Calculated properties

InSb (F-43m), cleavage on the (111) plane, cut between atomic planes 2.84 Å apart, with In outermost on one side and Sb on the other by r²SCAN (remark: not checked against measurements; may depend on the slab's thickness) -> ideal work of separation W_sep to create two unrelaxed surfaces 1.626 J/m^2, rigid decohesion energy per bond crossing the cleavage plane 1.89 eV
AlCTi2 (P63/mmc), brittle cleavage parallel to the (11-20) crystallographic plane, MAX-phase structure, cut between atomic planes 1.53 Å apart, with Ti, Al and C outermost on both sides by RPBE on rescaled r2SCAN geometries (remark: not checked against measurements) -> ideal work of separation W_sep to create two unrelaxed surfaces 4.82 J/m^2, peak cohesive stress in unrelaxed cleavage, approximated by the stress at r2SCAN's peak-stress opening 31.8 GPa
BN (F-43m), cleavage on the (111) plane, cut between atomic planes 1.56 Å apart, with B outermost on one side and N on the other by r2SCAN+rVV10 on r2SCAN geometries (remark: not checked against measurements; the slab has begun to turn into another phase; may depend on the slab's thickness) -> ideal work of separation W_sep to create two unrelaxed surfaces 13.77 J/m^2
PTa (I41md), brittle cleavage parallel to the (001) crystallographic plane, NbAs structure, interlayer spacing of 1.90 Å at the cleavage plane before separation, one face Ta-terminated and the other P-terminated by r2SCAN+rVV10 on r2SCAN geometries (remark: not checked against measurements; r2SCAN probably overstates the clean faces' magnetism) -> ideal work of separation W_sep to create two unrelaxed surfaces 5.94 J/m^2, peak cohesive stress in unrelaxed cleavage, approximated by the stress at r2SCAN's peak-stress opening 40.4 GPa
Zn (P63/mmc), brittle cleavage parallel to the (11-20) crystallographic plane, fracture between adjacent planes of atoms initially 1.30 Å apart by PBEsol on rescaled r2SCAN geometries (remark: not checked against measurements) -> ideal work of separation W_sep to create two unrelaxed surfaces 2.63 J/m^2, peak cohesive stress in unrelaxed cleavage, approximated by the stress at r2SCAN's peak-stress opening 15.9 GPa
fcc Ir(111) / ~10 Å melt-quenched Ti3SiN4 / fcc Ir(111) junction, lowest-E of 3 small samples, bottom → top, close-packed rows ∥, leads aligned by r²SCAN (remark: this method missed its lab check; a learned potential made the glass; the film has at least partly crystallized; it has moments that may be an artifact) -> rigid W_sep at the weakest rigid cut 3.95 J/m^2, relaxed work of separation at the weakest rigid cut 3.69 J/m^2, unrelaxed work of separation of the lower Ir/Ti3SiN4 interface 5.29 J/m^2, unrelaxed separation work between the Ti3SiN4 and the overlying Ir 4.51 J/m^2
TiSi2 (Fddd), cleavage on the (111) plane, C54 structure, axes b < a < c, cut between atomic planes 0.93 Å apart, with Si outermost on both sides by r²SCAN (remark: not checked against measurements; r2SCAN probably overstates the clean faces' magnetism) -> ideal work of separation W_sep to create two unrelaxed surfaces 4.38 J/m^2, theoretical cohesive strength for rigid-block separation 29.1 GPa, opening δ at σ_max 0.6 Å, rigid decohesion energy per bond crossing the cleavage plane 0.56 eV